Q: What does HISS give for one added water molecule (whole or as two hydroxyls) in amorphous In-Ga oxide (In:Ga = 1:2) (mean over sites beside voids) (remark: a learned potential made the glass; not checked against measurements, and a related check on crystals missed)?
A: The ΔE(molecule → 2 OH) is -0.79 eV.

Q: What does r2SCAN give for a water interstitial (H2O or 2 OH) in amorphous In-Ga-Zn oxide of atomic ratio In:Ga:Zn = 1:1:4 (at a site beside a void where it rests at charge 0 as two hydroxyls, with O bonded to Ga at 1.88 Å, Zn at 2.04 Å, Zn at 2.30 Å, and O bonded to Zn at 1.93 Å, Zn at 1.99 Å) (remark: a learned potential made the glass; not checked against measurements, and a related check on crystals missed; one site in one model)?
A: The ΔE(molecule → 2 OH) is -0.16 eV.

Task: estimate the r2SCAN result for one added water molecule (whole or as two hydroxyls) in amorphous In-Ga-Zn oxide (In:Ga:Zn = 5:1:6) (at a site beside a void where it rests at charge 0 as two hydroxyls, with O bonded to In at 2.16 Å, In at 2.23 Å, Zn at 2.42 Å, and O bonded to In at 2.17 Å, Zn at 2.19 Å, In at 2.25 Å) (remark: a learned potential made the glass; not checked against measurements, and a related check on crystals missed; one site in one model; includes a lasting rearrangement of the glass).
Answer: ΔE(molecule → 2 OH) -0.86 eV

Q: What does DD-PBE0 give for one added water molecule (whole or as two hydroxyls) in amorphous In-Zn oxide (In:Zn = 5:1) (at a site beside a void where it rests at charge 0 as two hydroxyls, with O bonded to In at 2.17 Å, In at 2.30 Å, In at 2.34 Å, and O bonded to In at 2.17 Å, In at 2.32 Å, In at 2.58 Å) (remark: a learned potential made the glass; not checked against measurements, and a related check on crystals missed; one site in one model)?
A: The ΔE(molecule → 2 OH) is -0.30 eV.

Q: What does r2SCAN give for one H2O molecule incorporated in a-Ga2O3 (intact or as two OH groups) (at a site beside a void where it rests at charge 0 as two hydroxyls, with O bonded to Ga at 1.92 Å, Ga at 1.94 Å, and O bonded to Ga at 1.88 Å, Ga at 1.95 Å) (remark: a learned potential made the glass; not checked against measurements, and a related check on crystals missed; one site in one model)?
A: The ΔE(molecule → 2 OH) is -0.59 eV.

Task: estimate the HISS result for one added water molecule (whole or as two hydroxyls) in amorphous In-Ga-Zn oxide (In:Ga:Zn = 10:1:1) (at a site beside a void where it rests at charge 0 as two hydroxyls, with O bonded to In at 2.15 Å, In at 2.17 Å, and O bonded to In at 2.22 Å, In at 2.23 Å, In at 2.25 Å) (remark: a learned potential made the glass; not checked against measurements, and a related check on crystals missed; one site in one model).
Answer: ΔE(molecule → 2 OH) -1.59 eV

Task: estimate the DD-PBE0 result for one added water molecule (whole or as two hydroxyls) in amorphous Ga-Zn oxide (Ga:Zn = 2:1) (at a site beside a void where it rests at charge 0 as two hydroxyls, with O bonded to Ga at 1.88 Å, Ga at 1.95 Å, and O bonded to Ga at 1.83 Å) (remark: a learned potential made the glass; not checked against measurements, and a related check on crystals missed; one site in one model; includes a lasting rearrangement of the glass).
Answer: ΔE(molecule → 2 OH) -0.42 eV

Task: estimate the HISS result for one added water molecule (whole or as two hydroxyls) in amorphous In-Zn oxide (In:Zn = 1:1) (mean over sites beside voids) (remark: a learned potential made the glass; not checked against measurements, and a related check on crystals missed).
Answer: ΔE(molecule → 2 OH) -0.74 eV

Task: estimate the HSE06 (relaxed in HSE06) result for one added water molecule (whole or as two hydroxyls) in amorphous In-Zn oxide (In:Zn = 1:3) (mean over sites beside voids) (remark: a learned potential made the glass; not checked against measurements, and a related check on crystals missed; the sites that gave a value needn't be typical).
Answer: ΔE(molecule → 2 OH) -0.43 eV

Q: What does HISS give for a water interstitial (H2O or 2 OH) in amorphous In-Ga-Zn oxide of atomic ratio In:Ga:Zn = 1:4:1 (at a site beside a void where it rests at charge 0 as two hydroxyls, with O bonded to Ga at 2.01 Å, In at 2.11 Å, and O bonded to Ga at 1.93 Å, In at 2.33 Å) (remark: a learned potential made the glass; not checked against measurements, and a related check on crystals missed; one site in one model)?
A: The ΔE(molecule → 2 OH) is -0.80 eV.

Q: What does DD-PBE0 give for a water interstitial (H2O or 2 OH) in amorphous In-Ga-Zn oxide of atomic ratio In:Ga:Zn = 1:3:6 (at a site beside a void where it rests at charge 0 as two hydroxyls, with O bonded to Zn at 1.96 Å, Zn at 2.01 Å, Zn at 2.08 Å, and O bonded to Zn at 1.96 Å, Zn at 1.97 Å) (remark: a learned potential made the glass; not checked against measurements, and a related check on crystals missed; one site in one model)?
A: The ΔE(molecule → 2 OH) is -0.58 eV.

Task: estimate the HSE06 result for one added water molecule (whole or as two hydroxyls) in amorphous In-Ga oxide (In:Ga = 1:1) (at a site beside a void where it rests at charge 0 as two hydroxyls, with O bonded to Ga at 1.86 Å, In at 2.05 Å, and O bonded to In at 2.12 Å, In at 2.17 Å) (remark: a learned potential made the glass; not checked against measurements, and a related check on crystals missed; one site in one model; includes a lasting rearrangement of the glass).
Answer: ΔE(molecule → 2 OH) -0.54 eV

Task: estimate the HISS result for an interstitial H2O (molecular or as 2 OH) in low-density amorphous InGaZnO4 (ρ = 5.53 g/cm³) (at a site beside a void where it rests at charge 0 as two hydroxyls, with O bonded to Ga at 1.87 Å, Zn at 1.94 Å, and O bonded to Zn at 2.02 Å, Zn at 2.02 Å, In at 2.42 Å) (remark: a learned potential made the glass; not checked against measurements, and a related check on crystals missed; one site in one model).
Answer: ΔE(molecule → 2 OH) 0.01 eV

Q: What does HSE06 (relaxed in HSE06) give for one added water molecule (whole or as two hydroxyls) in amorphous In-Ga-Zn oxide (In:Ga:Zn = 3:1:1) (at a site beside a void where it rests at charge 0 as two hydroxyls, with O bonded to In at 2.15 Å, In at 2.19 Å, In at 2.23 Å, and O bonded to Ga at 2.14 Å, In at 2.25 Å, In at 2.32 Å) (remark: a learned potential made the glass; not checked against measurements, and a related check on crystals missed; one site in one model)?
A: The ΔE(molecule → 2 OH) is -0.76 eV.

Task: estimate the DD-PBE0 result for a water interstitial (H2O or 2 OH) in amorphous In-Ga-Zn oxide of atomic ratio In:Ga:Zn = 1:1:2 (at a site beside a void where it rests at charge 0 as two hydroxyls, with O bonded to Ga at 1.88 Å, In at 2.18 Å, and O bonded to Zn at 1.99 Å, Ga at 2.06 Å, Zn at 2.09 Å) (remark: a learned potential made the glass; not checked against measurements, and a related check on crystals missed; one site in one model).
Answer: ΔE(molecule → 2 OH) -0.39 eV

Q: What does DD-PBE0 give for a water interstitial (H2O or 2 OH) in amorphous In-Ga-Zn oxide of atomic ratio In:Ga:Zn = 1:2:1 (at a site beside a void where it rests at charge 0 as two hydroxyls, with O bonded to Ga at 1.83 Å, In at 2.09 Å, and O bonded to In at 2.13 Å, In at 2.28 Å) (remark: a learned potential made the glass; not checked against measurements, and a related check on crystals missed; one site in one model)?
A: The ΔE(molecule → 2 OH) is -0.62 eV.